Calculated properties

Task: estimate the r²SCAN result for the (012) surface of PbAlO(BO3) (space group Pnma).
Answer: surface formation energy 0.8 J/m^2

Q: What does r²SCAN give for the cubic Hf₂NbAl(331) surface (space group Fm-3m, #225)?
A: The surface formation energy is 2.1 J/m^2.

Q: What does r²SCAN give for the monoclinic Ta₂BeSi(100) surface (space group P2₁/m, #11)?
A: The surface formation energy is 2.8 J/m^2.

Task: estimate the r²SCAN result for the rhombohedral NaBa₂N(01-18) surface (space group R3m, #160).
Answer: surface formation energy 0.2 J/m^2

Q: What does r²SCAN give for the rhombohedral Fe₆CoGe(0001) surface (space group R3m, #160)?
A: The surface formation energy is 2.1 J/m^2.

Task: estimate the r²SCAN result for the monoclinic Sc₂CuSi₂(20-1) surface (space group C2/m, #12).
Answer: surface formation energy 1.3 J/m^2

Task: estimate the r²SCAN result for the cubic CaCu₃Pt₄O₁₂(100) surface (space group Im-3, #204).
Answer: surface formation energy 1.3 J/m^2

Q: What does r²SCAN give for the trigonal BaRu₂O₆(10-12) surface (space group P-31m, #162)?
A: The surface formation energy is 0.8 J/m^2.

Q: What does r²SCAN give for the hexagonal Hf₅Ge₃(10-10) surface (space group P6₃/mcm, #193)?
A: The surface formation energy is 1.9 J/m^2.

Q: What does r²SCAN give for the (100) surface of Sr2ZnMoO6 (space group I4/m)?
A: The surface formation energy is 0.9 J/m^2.

Task: estimate the r²SCAN result for the hexagonal Nd₂Mn₃Cu₉As₇(10-11) surface (space group P-6, #174).
Answer: surface formation energy 1.0 J/m^2

Task: estimate the r²SCAN result for the orthorhombic Li₂Nd₃In₄(131) surface (space group Amm2, #38).
Answer: surface formation energy 0.9 J/m^2

Task: estimate the r²SCAN result for the triclinic GeSi₇(113) surface (space group P1, #1) (remark: may be polar).
Answer: surface formation energy 1.6 J/m^2

Q: What does r²SCAN+rVV10 give for the (001) surface of CuMg2V2O8 (space group P21/c)?
A: The surface formation energy is 1.2 J/m^2.

Q: What does r²SCAN give for the rhombohedral Ca₂Al₃Si(10-11) surface (space group R-3m, #166)?
A: The surface formation energy is 1.0 J/m^2.

Task: estimate the r²SCAN result for the orthorhombic BiTa₂O₆F(010) surface (space group Imma, #74) (remark: perhaps lowered by a distortion).
Answer: surface formation energy 0.8 J/m^2